Calculated properties

formula, space group, functional, result
Rb₆BrF₅, "C2/m, monoclinic", HSE06, computed lowest direct bandgap 6.31 eV; computed fundamental gap including spin–orbit effects 6.19 eV; computed Eg^dir (with SOC) 6.19 eV
BiKFr₂F₆, "Fm3̄m, cubic", HSE06, computed lowest direct bandgap 6.43 eV; computed fundamental gap including spin–orbit effects 5.36 eV; computed Eg^dir (with SOC) 5.47 eV
C₉H₁₆O, "P3₁, trigonal", r2SCAN+rVV10, computed lowest direct bandgap 6.01 eV
Ir₂CaP₂, "P3₂21, trigonal", GW (G₀W₀@r2SCAN), computed lowest direct bandgap 0.57 eV; QP renormalization factor Z_VBM 0.76; QP weight at the CBM 0.75
Rb₅AsSe₄Cl₂, "Amm2, orthorhombic", HSE06, computed lowest direct bandgap 2.35 eV; computed fundamental gap including spin–orbit effects 2.34 eV
CuScSnSe2S, Cmcm, HSE06, computed lowest direct bandgap 2.10 eV; computed fundamental gap including spin–orbit effects 1.58 eV; computed Eg^dir (with SOC) 2.08 eV
PuKO₃Cl, "P2₁/m, monoclinic", HSE06, computed lowest direct bandgap 2.85 eV
Sr2MgO2Cl2, I4/mmm, HSE06, computed lowest direct bandgap 5.64 eV; computed fundamental gap including spin–orbit effects 5.32 eV
MgAg₂SiSe₃S, "Cm, monoclinic", HSE06, computed lowest direct bandgap 1.98 eV; computed fundamental gap including spin–orbit effects 1.90 eV
MnY₂LiS₅, "Cmc2₁, orthorhombic", HSE06, computed lowest direct bandgap 1.21 eV
AuNaI₂, "R3̄m, rhombohedral", HSE06, computed lowest direct bandgap 3.79 eV; computed fundamental gap including spin–orbit effects 3.10 eV; computed Eg^dir (with SOC) 3.42 eV
Na₄HF₃, "Pm3̄m, cubic", HSE06, computed lowest direct bandgap 6.98 eV; computed fundamental gap including spin–orbit effects 6.80 eV
NH4Li2Be2F7, Pnma, r2SCAN, computed lowest direct bandgap 8.15 eV
ZrAs₂O₇, "Pnnm, orthorhombic", r2SCAN, computed lowest direct bandgap 4.32 eV
Ra₂PoBr₂, "P3̄m1, trigonal", HSE06, computed lowest direct bandgap 3.13 eV; computed fundamental gap including spin–orbit effects 2.45 eV; computed Eg^dir (with SOC) 2.45 eV
α-B₆O, -, HSE06, computed lowest direct bandgap 2.80 eV; computed fundamental gap including spin–orbit effects 2.80 eV
orthorhombic BiF₃, -, GW (G₀W₀@r2SCAN), computed lowest direct bandgap 7.51 eV; QP renormalization factor Z_VBM 0.80; QP weight at the CBM 0.84; computed fundamental gap including spin–orbit effects 6.30 eV; computed Eg^dir (with SOC) 6.40 eV
AgSr₂BaCl₈, "P1̄, triclinic", HSE06, computed lowest direct bandgap 1.62 eV
Cs2PbCu2Cl6, C2/m, HSE06, computed lowest direct bandgap 3.46 eV; computed fundamental gap including spin–orbit effects 2.92 eV; computed Eg^dir (with SOC) 3.11 eV
KS₂AtO₈, "C2/m, monoclinic", r2SCAN, computed lowest direct bandgap 2.99 eV; computed fundamental gap including spin–orbit effects 3.01 eV; computed Eg^dir (with SOC) 3.15 eV
PaSc₃Na₃Se₈, "R3̄m, rhombohedral", HSE06, computed lowest direct bandgap 1.63 eV
C₇H₇N₃O, "P2₁/c, monoclinic", HSE06, computed lowest direct bandgap 4.13 eV; computed fundamental gap including spin–orbit effects 4.13 eV
normal spinel SnMg₂O₄, -, r2SCAN, computed lowest direct bandgap 2.73 eV; computed fundamental gap including spin–orbit effects 2.72 eV
MgBaAsH, "P3m1, trigonal", HSE06, computed lowest direct bandgap 2.92 eV; computed fundamental gap including spin–orbit effects 2.43 eV
C12H8CoN8, P-1, HSE06, computed lowest direct bandgap 2.82 eV
Ba2LuUO6, Fm-3m, r2SCAN+U, computed lowest direct bandgap 2.89 eV; computed fundamental gap including spin–orbit effects 2.63 eV
BaNa₂GeTe₄, "I4̄2m, tetragonal", r2SCAN+rVV10, computed lowest direct bandgap 0.32 eV; computed fundamental gap including spin–orbit effects 0.37 eV
PuZnKO₅, "C2/c, monoclinic", HSE06, computed lowest direct bandgap 2.75 eV
Ca₆Si₂NF, "Fm3̄m, cubic", r2SCAN, computed lowest direct bandgap 0.39 eV
FeWCl5, C2/c, HSE06, computed lowest direct bandgap 2.97 eV
USe₂Br₂, "C2/m, monoclinic", r2SCAN+rVV10, computed lowest direct bandgap 0.97 eV; computed fundamental gap including spin–orbit effects 0.87 eV
Cu₂FeO₅B, "P2₁/c, monoclinic", HSE06, computed lowest direct bandgap 3.19 eV